{"formula": "bare W(110)", "case": "(cyclopentadienyl)tris(dimethylamido)hafnium adsorbed on a full inhibitor layer of methanesulfonic acid (bound by MeSO3H → CH3SO3* + ½ H2; 6.1 per nm²), less one molecule per cell,, 1.48 nm² cell, gas at 10 Pa", "xc": "transition-state theory on r2SCAN+rVV10", "remark": "not checked against measurements; with estimated vibrations", "log10 of the fractional coverage of physisorbed or chemisorbed intact molecules in equilibrium with the gas at 250 °C, not counting reactions": -7.8}
{"formula": "amorphous SiO2 with 4.1 OH per nm²", "case": "bis(ethylbenzene)molybdenum adsorbed on a full inhibitor layer of trimethoxy(propyl)silane (bound by Si(nPr)(OMe)3 + H* → SiC5H13O2* + CH4O; 2.8 per nm²), 1.45 nm² cell, gas at 10 Pa", "xc": "transition-state theory on r2SCAN+rVV10", "remark": "not checked against measurements; one patch of a glass that a learned potential made; the slab has a lower form; with estimated vibrations", "log10 of the fractional coverage of physisorbed or chemisorbed intact molecules in equilibrium with the gas at 250 °C, not counting reactions": -8.5}